Crystal	Space group	Case	Functional	Result
B19 VPt	-	-1.6% [010] uniaxial strain	r2SCAN meta-GGA	lowest optical phonon frequency at Γ (imaginary shown as negative) 85.89 cm-1
N	C222$_{1}$	at a pressure of 3 GPa	vdW-DF3-opt1	lowest optical phonon frequency at Γ (imaginary shown as negative) 57.48 cm-1
KAgSnCl6	P312	-	HSE06 hybrid DFT	lowest optical phonon frequency at Γ (imaginary shown as negative) 23.05 cm-1
CuNiSn	P4/nmm	-	MACE-MPA-0 (machine-learned potential)	lowest optical phonon frequency at Γ (imaginary shown as negative) 78.09 cm-1
MgCdZnMoO$_{6}$	R3	-	DFT (PBEsol)	lowest optical phonon frequency at Γ (imaginary shown as negative) 67.22 cm-1; mean high-frequency relative permittivity 5.864; static refractive index n(0) averaged over directions 2.422; n$_{e}$ − n$_{o}$ -0.043
CaPbF$_{6}$	Fm$\bar{3}$m	at a pressure of 6 GPa	r2SCAN meta-GGA	lowest optical phonon frequency at Γ (imaginary shown as negative) -97.21 cm-1; mean high-frequency relative permittivity 2.005; static refractive index n(0) averaged over directions 1.416; n$_{e}$ − n$_{o}$ 0.000
montroydite (HgO)	-	-2% (001) biaxial strain	rVV10	lowest optical phonon frequency at Γ (imaginary shown as negative) 35.27 cm-1
ZrP2O6F2	P-3m1	-	r²SCAN+D3(BJ)	lowest optical phonon frequency at Γ (imaginary shown as negative) 24.22 cm-1
MnZrF$_{6}$	R$\bar{3}$	using the MnVF$_{6}$ cell parameters	PET-OMat-S (machine-learned potential)	lowest optical phonon frequency at Γ (imaginary shown as negative) 103.2 cm-1
MgZn$_{3}$O$_{4}$	P$\bar{4}$m2	using the CdZn$_{3}$O$_{4}$ cell parameters	BLYP	lowest optical phonon frequency at Γ (imaginary shown as negative) 99.82 cm-1
2H-MoTe$_{2}$	P6$_{3}$/mmc	-	DFT-LDA	lowest optical phonon frequency at Γ (imaginary shown as negative) 28.67 cm-1
Cd$_{4}$Hg$_{2}$S$_{4}$TeSe	P1	+4.5% (001) biaxial strain	r2SCAN meta-GGA	lowest optical phonon frequency at Γ (imaginary shown as negative) 20.46 cm-1